First-principles data

N-type conduction in weberite-type La<sub>3</sub>TaO<sub>7</sub> (Cmcm) was studied in HSE06 with spin–orbit coupling, where its thermopower S with 1e+18 carriers/cm³ at room temperature equals -687 uV/K, its thermopower S with 1e+19 carriers/cm³ at room temperature equals -489 uV/K, its thermopower S with 1e+20 carriers/cm³ at room temperature equals -290 uV/K and its thermopower S with 1e+21 carriers/cm³ at room temperature equals -95 uV/K. Within r²SCAN with spin–orbit coupling, hole transport in orthorhombic Ca1 O6 Sr1 Ti2 (Pmc2<sub>1</sub>) is found to have a thermopower S with 1e+18 carriers/cm³ at room temperature of 758 uV/K, a thermopower S with 1e+19 carriers/cm³ at room temperature of 560 uV/K, a thermopower S with 1e+20 carriers/cm³ at room temperature of 364 uV/K and a thermopower S with 1e+21 carriers/cm³ at room temperature of 178 uV/K. N-type conduction in tetragonal Nb3 O10 Rb1 Sr2 (P4/mmm) was studied in r²SCAN with spin–orbit coupling, where its thermopower S with 1e+18 carriers/cm³ at room temperature equals -434 uV/K, its thermopower S with 1e+19 carriers/cm³ at room temperature equals -235 uV/K and its thermopower S with 1e+20 carriers/cm³ at room temperature equals -58 uV/K. N-type conduction in orthorhombic barium metavanadate (C222) was studied in r²SCAN with spin–orbit coupling, where its thermopower S with 1e+18 carriers/cm³ at room temperature equals -682 uV/K, its thermopower S with 1e+19 carriers/cm³ at room temperature equals -484 uV/K, its thermopower S with 1e+20 carriers/cm³ at room temperature equals -292 uV/K and its thermopower S with 1e+21 carriers/cm³ at room temperature equals -123 uV/K. Within r²SCAN with spin–orbit coupling, hole transport in triclinic Bi1 O7 Y3 (P-1) is found to have a thermopower S with 1e+18 carriers/cm³ at room temperature of 682 uV/K, a thermopower S with 1e+19 carriers/cm³ at room temperature of 484 uV/K, a thermopower S with 1e+20 carriers/cm³ at room temperature of 289 uV/K and a thermopower S with 1e+21 carriers/cm³ at room temperature of 117 uV/K. N-type conduction in orthorhombic Ba1 Ca2 O5 Pd1 (Immm) was studied in HSE06 with spin–orbit coupling, where its thermopower S with 1e+18 carriers/cm³ at room temperature equals -465 uV/K, its thermopower S with 1e+19 carriers/cm³ at room temperature equals -274 uV/K, its thermopower S with 1e+20 carriers/cm³ at room temperature equals -130 uV/K and its thermopower S with 1e+21 carriers/cm³ at room temperature equals -45 uV/K. N-type conduction in monoclinic Ba2 Mo1 O6 Sr1 (C2/m) was studied in HSE06 with spin–orbit coupling, where its thermopower S with 1e+18 carriers/cm³ at room temperature equals -552 uV/K, its thermopower S with 1e+19 carriers/cm³ at room temperature equals -357 uV/K, its thermopower S with 1e+20 carriers/cm³ at room temperature equals -187 uV/K and its thermopower S with 1e+21 carriers/cm³ at room temperature equals -65 uV/K. Within r²SCAN with spin–orbit coupling, n-type conduction in tetragonal O4 Pt1 Ti1 (I4<sub>1</sub>md) (remark: The undoped crystal's own electrons and holes change the coefficient by 10 μV/K or more up to 10¹⁸ per cm³ at 900 K, and the second set's often at heavier doping and lower temperature too. Those values hang on the gap, and on giving electrons and holes the same relaxation time. r2SCAN usually makes a gap too narrow. HSE06 gives these bands a gap of 2.34 eV) is found to have a thermopower S with 1e+18 carriers/cm³ at room temperature of -560 uV/K, a thermopower S with 1e+19 carriers/cm³ at room temperature of -363 uV/K, a thermopower S with 1e+20 carriers/cm³ at room temperature of -179 uV/K and a thermopower S with 1e+21 carriers/cm³ at room temperature of -50 uV/K. N-type conduction in monoclinic Ce1 O6 Ti2 (C2/c) was studied in HSE06 with spin–orbit coupling (remark: The electrons are so heavy that they may hop rather than move in bands, which the calculation assumes), where its thermopower S with 1e+18 carriers/cm³ at room temperature equals -900 uV/K, its thermopower S with 1e+19 carriers/cm³ at room temperature equals -701 uV/K, its thermopower S with 1e+20 carriers/cm³ at room temperature equals -503 uV/K and its thermopower S with 1e+21 carriers/cm³ at room temperature equals -305 uV/K. Within r²SCAN with spin–orbit coupling, hole transport in trigonal C1 Ca2 F2 N2 (P-3m1) (remark: The holes are so heavy that they may hop rather than move in bands, which the calculation assumes) is found to have a thermopower S with 1e+18 carriers/cm³ at room temperature of 780 uV/K, a thermopower S with 1e+19 carriers/cm³ at room temperature of 581 uV/K, a thermopower S with 1e+20 carriers/cm³ at room temperature of 383 uV/K and a thermopower S with 1e+21 carriers/cm³ at room temperature of 188 uV/K. Within HSE06 with spin–orbit coupling, electrons in Li8PtO6 (R-3) is found to have a thermopower S with 1e+18 carriers/cm³ at room temperature of -721 uV/K, a thermopower S with 1e+19 carriers/cm³ at room temperature of -522 uV/K, a thermopower S with 1e+20 carriers/cm³ at room temperature of -326 uV/K and a thermopower S with 1e+21 carriers/cm³ at room temperature of -144 uV/K. Within r²SCAN with spin–orbit coupling, electrons in AuSbO3 (C2/m) (remark: The undoped crystal's own electrons and holes change the coefficient by 10 μV/K or more up to 10²⁰ per cm³ at 300 K, up to 10²⁰ at 600 K and up to 10²⁰ at 900 K, and the second set's often at heavier doping and lower temperature too. Those values hang on the overlap, and on giving electrons and holes the same relaxation time. r2SCAN can close a real gap. HSE06 gives these bands a gap of 0.44 eV) is found to have a thermopower S with 1e+18 carriers/cm³ at room temperature of -14 uV/K, a thermopower S with 1e+19 carriers/cm³ at room temperature of -26 uV/K, a thermopower S with 1e+20 carriers/cm³ at room temperature of -78 uV/K and a thermopower S with 1e+21 carriers/cm³ at room temperature of -16 uV/K. Within r²SCAN with spin–orbit coupling, n-type conduction in orthorhombic hafnium titanate (P2<sub>1</sub>2<sub>1</sub>2) (remark: The electrons are so heavy that they may hop rather than move in bands, which the calculation assumes) is found to have a thermopower S with 1e+18 carriers/cm³ at room temperature of -736 uV/K, a thermopower S with 1e+19 carriers/cm³ at room temperature of -538 uV/K, a thermopower S with 1e+20 carriers/cm³ at room temperature of -342 uV/K and a thermopower S with 1e+21 carriers/cm³ at room temperature of -165 uV/K. N-type conduction in orthorhombic thallium monobromide (Cmcm) was studied in r²SCAN with spin–orbit coupling, where its thermopower S with 1e+18 carriers/cm³ at room temperature equals -430 uV/K, its thermopower S with 1e+19 carriers/cm³ at room temperature equals -241 uV/K, its thermopower S with 1e+20 carriers/cm³ at room temperature equals -100 uV/K and its thermopower S with 1e+21 carriers/cm³ at room temperature equals -27 uV/K. Hole transport in monoclinic Cu1 S1 Sc1 Se1 (C2/m) was studied in r²SCAN with spin–orbit coupling (remark: The undoped crystal's own electrons and holes change the coefficient by 10 μV/K or more up to 10¹⁸ per cm³ at 900 K, and the second set's often at heavier doping and lower temperature too. Those values hang on the gap, and on giving electrons and holes the same relaxation time. r2SCAN usually makes a gap too narrow. HSE06 gives these bands a gap of 1.63 eV), where its thermopower S with 1e+18 carriers/cm³ at room temperature equals 403 uV/K, its thermopower S with 1e+19 carriers/cm³ at room temperature equals 215 uV/K, its thermopower S with 1e+20 carriers/cm³ at room temperature equals 91 uV/K and its thermopower S with 1e+21 carriers/cm³ at room temperature equals 61 uV/K. Holes in C14H10CdN6S2 (P-1) was studied in r²SCAN with spin–orbit coupling, where its thermopower S with 1e+18 carriers/cm³ at room temperature equals 580 uV/K, its thermopower S with 1e+19 carriers/cm³ at room temperature equals 383 uV/K, its thermopower S with 1e+20 carriers/cm³ at room temperature equals 198 uV/K and its thermopower S with 1e+21 carriers/cm³ at room temperature equals 62 uV/K.